[TASK on r2SCAN geometries] 4H polytype of SiC (P6₃mc) with gallium substituted for 2.08% of its carbon atoms (1.0×10²¹ dopants per cm³), neutral impurity under periodic boundary conditions, hexagonal-layer site surrounded by 4 Si, site-symmetry group 3m, cell held at the undoped r2SCAN lattice, without spin-orbit coupling (remark: not checked against measurements; another form is close in energy, and other methods may prefer it): band velocity relative to the undoped band's (corrected for the array's band folding, valence band, at the level that one hole per dopant would reach) = 0.77, fraction of spectral weight preserved in the unfolded valence band at the energy that one hole per impurity atom would reach = 72 %, share of the band on Ga (valence band, at the level that one hole per dopant would reach) = 1.2 %, share of the band on the replaced atom before doping (valence band, at the level that one hole per dopant would reach) = 1.6 %